Ti4VRh3 in I4/mmm by r2SCAN meta-GGA → interband ε2 at 3 eV 15, interband ε2 at 5 eV 12
Bi4MgO8 in P1 by r2SCAN meta-GGA → mean atoms-in-molecules (AIM) charge on Bi 2.08 e, mean atoms-in-molecules (AIM) charge on Mg 1.75 e, mean atoms-in-molecules (AIM) charge on O -1.26 e
Sc4NiPd in F-43m by r2SCAN meta-GGA → E_form -0.5 eV/atom
cubic antiperovskite Ca3BiN by r²SCAN shifted to the HSE06 gap + SOC → n(0) 3.10, high-frequency dielectric constant 9.60, refractive index at 589 nm 3.38, E_onset (direct absorption, α = 1/μm) 0.73 eV, computed absorption onset energy minus bandgap 0.02 eV, E_onset (direct absorption, α = 10/μm) 1.87 eV
C7H3BaNO4 in C2/c by r²SCAN+rVV10 → N 2p electron count per atom (filled states) 3.6, occupied N 2p band centre relative to the VBM -3.33 eV, H 1s electron count per atom (filled states) 0.7, occupied H 1s band centre relative to the VBM -5.59 eV
Sc4MgRh2Cu in R-3m by r2SCAN meta-GGA → shear modulus G 28.5 GPa, Young's modulus (Y) 78.3 GPa, lateral contraction ratio ν 0.37, calculated density 5.51 g/cm3, bulk modulus B 104 GPa, universal anisotropy factor AU 0.23
MnPtCu14 in Amm2 by r2SCAN meta-GGA → DOS(EF) (with SOC) 0.29 per eV per atom, E_coh with spin-orbit coupling 3.98 eV/atom
Ba3Pd4In4 in I-43m by r2SCAN meta-GGA → N(EF) 0.50 per eV per atom
WCr3 in P4/mmm by r2SCAN meta-GGA → product of resistivity and electron mean free path along the least favourable axis 21.7 ×10⁻¹⁶ Ω m², spin polarization of the current 9 %
CaLa2Si2 in P4/mbm by r2SCAN meta-GGA → R at λ = 450 nm 47 %, R at λ = 550 nm 48 %, R at λ = 633 nm 53 %, R at λ = 650 nm 53 %
Heusler TmPd2Sn by r2SCAN meta-GGA → thulium 5d density of states at the Fermi energy per eV per thulium atom 0.48, palladium 4d density of states at the Fermi energy per eV per palladium atom 0.26, tin 5s density of states at the Fermi energy per eV per tin atom 0.032, tin 5p density of states at the Fermi energy per eV per tin atom 0.51
Rb2IF5 in P-1 by HSE06 hybrid DFT → computed minimum direct band gap 4.77 eV, computed band gap including spin-orbit coupling 4.69 eV, computed minimum direct band gap with spin-orbit coupling 4.73 eV